| Crystal | Space group | System | Theory | Remark | Result |
|---|---|---|---|---|---|
| AuLaZn2Te4 | #10 | at p = 3 GPa | GGA-PBEsol | doubtful: the cell's symmetry or starting geometry may have kept it from a lower structure | density of electronic states g(E) within roughly 0.2 eV on either side of the Fermi level 0.285 states/eV per atom |
| VTaTi2N2 | #99 | - | MS1 | - | density of electronic states g(E) within roughly 0.2 eV on either side of the Fermi level 0.469 states/eV per atom |
| Ni3Ba2O5 | #71 | cell parameters taken from Ba2Cu3O5 | GGA-PBEsol | - | density of electronic states g(E) within roughly 0.2 eV on either side of the Fermi level 0.928 states/eV per atom; spin polarisation of the electronic states near the Fermi level -41.44 % |
| In2Au2C3 | #160 | - | AM05 | doubtful: the average over energy may be far from the value at the Fermi level itself, and can even change the other way | density of electronic states g(E) within roughly 0.2 eV on either side of the Fermi level 0.374 states/eV per atom |